Ti6Cr7 (R-3m, #166)
functional: DFT (LDA)
density of states within about 0.4 eV of the Fermi level: 1.062 states/eV per atom

TiCrB4 (P6/mmm, #191), in the unit cell of MnCrB4
functional: MS-PBEl
density of states within about 0.4 eV of the Fermi level: 0.391 states/eV per atom